Calculated properties

TlSrIO₆ (P6̄c2) / hybrid DFT (HSE06) / calculated direct gap Eg^dir 3.25 eV
GdLuO₃ (Pnma) / hybrid DFT (HSE06) / calculated direct gap Eg^dir 6.08 eV